Crystal & Space group & System & Theory & Remark & Result \\
\hline
Co2CuIn2 & I4/mmm & +2.4% uniaxial strain along [100] & r2SCAN & - & density of states within about 0.2 eV of the Fermi energy 0.646 states/eV per atom; spin polarization near E$_{F}$ -66.45 %; largest single-site spin moment (m$_{max}$) 1.767 μB \\
Nb1 Ta2 W8 & No. 12 & - & MACE-MPA-0 (machine-learned potential) & - & Hill-averaged shear modulus G$_{H}$ 124.6 GPa; Hill Young's modulus E$_{H}$ 332.4 GPa; Voigt-Reuss-Hill Poisson ratio ν$_{VRH}$ 0.334; isotropic aggregate V$_{P}$ 5.340 km/s; transverse acoustic velocity v$_{T}$ in polycrystalline form 2.667 km/s; θ$_{D}$^el 349.2 K \\
Co4Al3Ge & Pmmm & - & WC & - & E$_{f}$ -0.47 eV/atom \\
Co2 Sn3 & No. 194 & - & r2SCAN & - & length of lattice vector a 4.090 angstrom; lattice parameter c 12.65 angstrom; volumetric mass density 8.588 g/cm^3; mean nearest-neighbour (NN) spacing 2.554 angstrom; shortest Sn nearest-neighbor distance 2.579 angstrom \\
C1 Te2 & No. 136 & - & HSE06+D3 & - & calculated bandgap energy 1.66 eV \\
CaSiS3 & Pm-3m & - & HISS & - & calculated bandgap energy 0.00 eV \\
Ag1 Au1 & No. 11 & using the AuIn cell parameters & PBEsol & - & density of states within about 0.2 eV of the Fermi energy 0.303 states/eV per atom \\
Pt2 Se5 Te3 Zr2 & No. 156 & +2.4% (0001) biaxial strain, out-of-plane dimension fixed & r²SCAN+D3(BJ) & - & mean nearest-neighbour (NN) spacing 2.684 angstrom; shortest bond length from Pt to its first coordination sphere 2.594 angstrom; longest Pt bond length in the first coordination shell 2.661 angstrom \\
Al1 H5 Na2 & No. 123 & - & PBEsol & - & optical absorption threshold at 10 per micron 4.694 eV; R at 589 nm 9.771 %; real refractive index (589 nm) 1.909; 589 nm extinction coefficient 0.000; real refractive index (193 nm) 2.446; 193 nm extinction coefficient 1.636 \\
Cd6 S2 Se1 Te3 & No. 156 & -2.4% (10$\bar{1}$0) biaxial strain, out-of-plane dimension fixed & HSE06 & - & calculated min. direct gap 0.900 eV; energy difference ΔE with respect to the unstrained lattice 13.57 meV/atom; mean biaxial stress (tension positive) -2.808 GPa \\
Ba1 O3 Sn2 & No. 15 & pressure: 2 GPa & HSE06 & - & optical absorption threshold at 10 per micron 2.415 eV; R at 589 nm 21.58 %; real refractive index (589 nm) 2.732; 589 nm extinction coefficient 0.081; real refractive index (193 nm) 1.923; 193 nm extinction coefficient 1.131 \\
Al1 Sb1 Sc2 & No. 63 & using the Sc$_{2}$SnSb cell parameters & MACE-MPA-0 (machine-learned potential) & - & bulk modulus B 52 GPa \\
Au3 Ba2 O6 Y1 & No. 123 & using the YBa$_{2}$Cu$_{3}$O$_{6}$ cell parameters & r2SCAN & doubtful & density of states within about 0.4 eV of the Fermi energy 0.152 states/eV per atom \\
A15 V$_{3}$Pb & - & - & PBEsol+DMFT & - & long-time d-shell moment in the paramagnet (maximum over sites) 0.438 μB; maximum short-time (τ = 0) d-shell moment 1.986 μB; quasiparticle mass enhancement factor m*/m$_{b}$ 1.483 \\
Cs1 O2 Rb1 & No. 15 & - & PBEsol & - & calculated min. direct gap 2.030 eV \\
C3 Pb1 Si6 & No. 160 & - & rev-vdW-DF2 & - & V/N 15.0 Å³ per atom \\
Bi2 Mn3 O2 Sr2 & No. 139 & ferromagnetic (100) planes stacked antiferromagnetically & PBEsol & - & density of states within about 0.4 eV of the Fermi energy 0.442 states/eV per atom; largest single-site spin moment (m$_{max}$) 3.951 μB; energy relative to the FM-initialized state -182.9 meV per Mn atom \\
As1 Ca1 Cu4 Sb1 & No. 65 & pressure: 3 GPa & PBEsol & - & R at 589 nm 54.92 %; real refractive index (589 nm) 3.161; 589 nm extinction coefficient 3.276; real refractive index (193 nm) 1.507; 193 nm extinction coefficient 2.045 \\
MgZn5SiO8 & Immm & on the lattice of Zn5CdSiO8 & TM & - & calculated min. direct gap 1.394 eV \\
Mg6 O2 Os1 S6 & No. 139 & - & TM & - & largest single-site spin moment (m$_{max}$) 1.474 μB \\
TaNbRu2Cu4 & Pmm2 & +2% uniaxial strain along [001] & PBEsol & - & calculated bandgap energy 0.00 eV \\
Sn1 Ti3 & No. 221 & biaxial ε$_{∥}$ = -1.2%, (110) plane & PBEsol+DMFT & - & long-time d-shell moment in the paramagnet (maximum over sites) 0.363 μB; maximum short-time (τ = 0) d-shell moment 1.699 μB; quasiparticle mass enhancement factor m*/m$_{b}$ 1.335 \\
Al2 Cu1 P1 Se2 & No. 119 & - & PET-MAD-S 1.6+D3(BJ) (machine-learned potential) & - & lowest optical phonon frequency at Γ (imaginary shown as negative) 68.51 1/cm \\
Ba5 Ca2 Sr3 Zn2 & No. 107 & I4mm atomic arrangement with 47% mixed pairs & HSE12s+SOC & doubtful: it includes the strain energy of another functional's geometry & ΔE relative to the Imm2 configuration -7.474 meV/atom \\